When NbAlMo6 [P4/mmm] (+4.5% biaxial strain in the (001) plane, other dimensions held) is calculated with DFT-r2SCAN, the mean NN distance is 2.812 angstrom, the shortest Al–X distance (X in the first shell) is 2.841 angstrom and the maximum first-shell bond length around aluminum is 2.841 angstrom.
We ran DFT-PBEsol on LiTaOsSn [F-43m] and found that its hole effective mass (harmonic mean over directions) is 0.497 m₀, its Hill-averaged shear modulus GH is 87.71 GPa, its Young's modulus (Voigt–Reuss–Hill average) is 227.8 GPa, its elastic stiffness c11 is 265.1 GPa and its elastic stiffness c12 is 150.3 GPa.
We ran HISS on Rb3MnCl5 [I4/mcm] and found that its Hill-averaged shear modulus GH is 7.39 GPa, its Young's modulus (Voigt–Reuss–Hill average) is 18.61 GPa, its elastic stiffness c11 is 19.00 GPa, its elastic stiffness c12 is 7.38 GPa, its elastic stiffness c13 is 10.59 GPa and its elastic stiffness c33 is 22.06 GPa.
We ran DFT-r2SCAN on Ag2Cr2TiSe6 [P-31m] (remark: doubtful: it includes the strain energy of another functional's geometry) and found that its ΔHf is -0.74 eV per atom.
We ran DFT (LDA) on ScInGaTiO6 [R3] (remark: doubtful: it includes the strain energy of another functional's geometry) and found that its ΔHf is -2.76 eV per atom.
We ran r2SCAN+rVV10 on SnGeSeTe [R3m] ([0001] axis strained uniaxially by +2%) and found that its mean atomic volume is 27.6 Å^3/atom.
When TiNbCo4 [P4122] is calculated with DFT-r2SCAN (remark: doubtful), the ΔHf is -0.16 eV per atom.
We ran GFN1-xTB (tight binding) on 2H-NbS2 (initial structure trigonal prismatic 2H) (remark: doubtful: it relaxed to a cell whose proportions differ from the given one's by over 8%) and found that its mean density of states in a window of roughly ±0.2 eV centred on EF is 1.456 states/eV per atom and its ΔE relative to P63/mmc is 14.85 meV per atom.